Simulation summary

Q: What does r²SCAN+rVV10 give for the reaction SiH2Cl* → SiH2* + Cl* (decomposition of an adsorbed fragment; the group's Cl moves to a surface Si atom that is three or more bonds from its site, and its Si atom bonds to a surface Si atom that is two bonds from its site) at the two atoms of one dimer (Si-SiH2Cl and Ge-Cl) on otherwise bare Si(001)-(2×1) (2.36 nm² supercell) (remark: a state with two lone dangling bonds may have a lower, spin-polarized form)?
A: The Cl-Si internuclear distance across the new bond in the optimized product structure is 2.08 Å and the Si-Si bond length of the newly formed bond in the product is 2.41 Å.

Task: estimate the scalar-relativistic MP2 result for an isolated Al⁰–P⁰ atom pair (lowest unrestricted SCF solution located) (remark: unlike r2SCAN's).
Answer: N↑ − N↓ at 0.125 Å separation 2 and N↑ − N↓ at 0.4 Å separation 2

Q: What does r²SCAN+rVV10 give for the band of the bend of SH bonded to three Zn (mixed with the rock of SH2 bonded to Zn; bend of SH bonded to Zn; 5 modes per cell) on ZnS(110) (B3 structure) with a partially dissociated H₂S layer (1:1 with surface Zn, one-third present as SH + H) (1.2 nm² surface cell) (remark: not checked against measurements)?
A: The absolute IR intensity A per cell (E-field perpendicular to the surface) is 5.3 km/mol.

Task: estimate the r2SCAN result for an interstitial In atom in β-Si₃N₄ (P6₃/m) (at the energy minimum of the migration path) (remark: not checked against measurements).
Answer: charge-state +1 relaxation volume, Fermi level pinned to the valence band edge 7.6 Å^3 and relaxation volume (charge state +1, electron reservoir at the CBM) 9.9 Å^3

Task: estimate the ωB97M-V/SMD//B3LYP-D4 result for the aqueous cleavage of the Al-N bond of [Al(OH)3-NH2]⁻ (a cluster model of AlN in an alkali) by acid hydrolysis with H3O⁺ (hydrolysis reaction, 3 additional explicit waters, etchant concentration 1 mol/L) (remark: this method missed its lab check; includes the metal's uptake of water; the metal may hold too few waters).
Answer: G_rel of the reactant complex (RC) at 25 °C, with the infinitely separated reactants set to zero -105.7 kJ/mol, relative Gibbs free energy of the Al–N cleavage TS at 25 °C (separated reactants = 0) -76.6 kJ/mol and ΔG_PC relative to isolated reactants (T = 25 °C) -119.6 kJ/mol

Task: estimate the optB88-vdW//rev-vdW-DF2 result for atomic I adsorbed on Si-terminated C49-TiSi2(021) (axes a < c < b) (remark: the same calculation in rev-vdW-DF2 missed its lab check on binding energies).
Answer: harmonic free energy of adsorption at 10 Pa and 200 °C -1.77 eV, harmonic free energy of adsorption at 10 Pa and 300 °C -1.56 eV and harmonic free energy of adsorption at 10 Pa and 400 °C -1.36 eV

Q: What does r²SCAN-D4//ωB97X-D3(BJ) give for gaseous IrF3⁻ (quartet, anion of: iridium trifluoride) (remark: a ground state's spin is unsure)?
A: The electronic energy of the doublet relative to the quartet is 0.19 eV.

Task: estimate the harmonic transition-state theory on rev-vdW-DF2 result for dissociation of adsorbed CH₃N into CH₂N* and H* on Si-terminated NbSi₂(10-12) (remark: this method missed its lab check on barriers; the surface itself rearranges).
Answer: log10(k_f/s⁻¹) at 200 °C 4.7, log10(k_f/s⁻¹) at 300 °C 6.2, log10(k_f/s⁻¹) at 400 °C 7.2 and common logarithm of the rate constant of the back reaction in s⁻¹ per site, at 300 °C and unit coverages 7.2

Q: What does optB88-vdW//r²SCAN+rVV10 give for the reaction O-H* + HfCl4 → O-HfCl3* + HCl at a full inhibitor layer of butylphosphonic acid (bound by BuPO3H2 + OH* → PC4H10O3* + H2O; 0.7 per nm²) on methylated amorphous SiO₂ with 2.8 × 10¹⁴ Si-CH₃/cm² and 1.4 × 10¹⁴ OH/cm² (SiOCH model) (surface cell area 1.45 nm²) (remark: not checked against measurements; one patch of a glass that a learned potential made; the slab may have a lower form)?
A: The transition-state energy relative to the separated reactants is 0.08 eV, the energy barrier with respect to the adsorbed state is 1.73 eV, the change in transition-state energy due to the inhibitor (inhibited − uninhibited, most favorable site on each) is 0.47 eV, the reaction energy with the products still adsorbed, referenced to the separated reactants is -0.24 eV and the energy of the separated products relative to the separated reactants is 0.12 eV.

Q: What does HSE06 give for wurtzite AlN with Li on 2.08% of the cation sites and Si on 4.17% of the cation sites (stress-free, one quasi-random Al45Si2LiN48 cell, single domain) (remark: the same calculation in r2SCAN+rVV10 missed its lab check)?
A: The piezo coefficient d33 is 5.4 pm/V, the piezo coefficient d31 is -2.2 pm/V, the piezo coefficient d15 is -2.7 pm/V and the clamped-film piezoelectric coefficient d33,f along c is 4.16 pm/V.

Q: What does PBE0-D3(BJ)//ωB97X-D3(BJ) give for the gas-phase protolysis Ru(EtCp)2 + HCOOH → Ru(EtCp)(HCOO) + EtCpH (EtCpH: 1-ethylcyclopentadiene) (remark: the same calculation in ωB97M-V missed its lab check on transition metals' reaction enthalpies)?
A: The molar reaction enthalpy Δ_rH at T = 298 K is 201.1 kJ/mol.

Q: What does r2SCAN give for a Zn atom (bonded to 4 O at 1.93 to 2.34 Å) in non-crystalline In-Zn oxide of metal composition In:Zn = 1:3 (pristine, quenched model 2) (remark: such values missed their lab check; a learned potential made the glass)?
A: The ⁶⁷Zn quadrupole coupling constant (C_Q) is 44.8 MHz and the electric-field-gradient (EFG) asymmetry η is 0.37.

Q: What does PBEsol ΔSCF on HSE06 geometries give for a Si atom (bonded to 2 O at 1.64 to 1.65 Å and 2 Si at 2.39 to 2.41 Å; 1.6 Å from the defect's centre; 1.4 Å into the Si from the interface) at a regular Si-Si bond with added H (charge -1; 1.6 Å into the Si from the interface) in a stack of SiO₂-covered Si(001) (model #2) (remark: atoms' shifts narrowly missed their lab check; one small model of the interface; the frozen core made Si's shifts 12% too large in test molecules)?
A: The change in the same atom's Si 2p binding energy on introducing the defect is -0.91 eV, the ΔE_B^initial(Si 2p) vs. the same atom without the defect is -0.84 eV and the Si 2p ΔBE, final-state part (with defect minus without, same atom) is -0.07 eV.

Q: What does scalar-relativistic ωB97M-V give for an isolated pair of neutral K and Co atoms (lowest electronic state found, relative to the separate atoms) (remark: not checked against measurements)?
A: The E_int at R = 1.1 Å is 40.13 eV, the E_int at R = 1.2 Å is 25.64 eV, the E_int at R = 1.3 Å is 16.36 eV, the E_int at R = 1.4 Å is 10.56 eV, the E_int at R = 1.5 Å is 7.044 eV and the E_int at R = 1.6 Å is 4.606 eV.

Task: estimate the ωB97M-V/SMD//B3LYP-D4 with 12 explicit outer waters result for the ligand-exchange equilibrium [B(OH)₄]⁻ + C₂H₄O₂ ⇌ [B(C₂H₃O₂)(OH)₃]⁻ + H₂O in water (ligand, in any protonation state: acetate) (remark: not checked against measurements, and ωB97M-V/SMD's mean absolute error on binding constants is 1.8 log units).
Answer: log10(K_eq) at T = 25 °C 2.1 and Δ_rG⦵(25 °C) -11.7 kJ/mol

Task: estimate the r2SCAN result for an O atom (bonded to 2 In and 1 Ga; 3.25 Å from the defect) at an O vacancy (charge 0; the missing O was bonded to 1 In and 2 Zn; nearest metals In at 2.0 Å, Zn at 2.2 Å, Zn at 2.6 Å, Ga at 3.1 Å and Ga at 3.3 Å) in low-density a-InGaZnO₄ model with ρ = 4.75 g·cm⁻³ (remark: such values missed their lab check; a learned potential made the glass; includes a lasting rearrangement of the glass; the sign means little, as η is near 1).
Answer: ¹⁷O QCC (C_Q) 3.64 MHz and electric-field-gradient (EFG) asymmetry η 0.90